DFT (r2SCAN) predicts that an O atom (bonded to 2 In, 1 Ga and 1 Zn; 2.54 Å from the defect) at an O vacancy holding one H (charge +1; as H on metal; the missing O was bonded to 2 In, 1 Ga and 1 Zn; nearest metals Ga at 2.0 Å, In at 2.3 Å, Zn at 2.3 Å, In at 2.4 Å and Zn at 3.3 Å) in non-crystalline InGaZnO₄ (remark: such values missed their lab check; a learned potential made the glass) has a C_Q (e²qQ/h) of ¹⁷O of 2.25 MHz and a quadrupolar asymmetry of 0.73.